TASK run on an O vacancy near the interface of orthorhombic Hf0.5Zr0.5O2(100) on amorphous Al2O3, 0.0 Å into the amorphous Al2O3 from interface 1 (remark: one site in one model; a lower structure may be missing; the same calculation in HSE06 missed its lab check) finished: trap level E_t(+2/+1) referenced to E_V of orthorhombic Hf0.5Zr0.5O2 = 3.91 eV
hybrid DFT (HSE06) run on interstitial O near the interface of orthorhombic Hf0.5Zr0.5O2(100) on amorphous SiO2, 1.0 Å into the amorphous SiO2 from interface 2, bonded to 1 O at charge +2, bonded to 1 Hf + 1 Si at charge -2 (remark: one site in one model; includes a wider rearrangement of the stack; the defect moves or rebonds away from this site; its depth differs with its charge; this method missed its lab check) finished: trap level E_t(+2/-2) referenced to E_V of orthorhombic Hf0.5Zr0.5O2 = 2.37 eV, ε(+2/-2) below the CBM of orthorhombic Hf0.5Zr0.5O2 = 3.20 eV, trap energy E_T − E_V for the +2/-2 transition, with respect to the a-SiO2 valence band = 2.84 eV, trap depth below the conduction band of amorphous SiO2, +2/-2 transition = 4.63 eV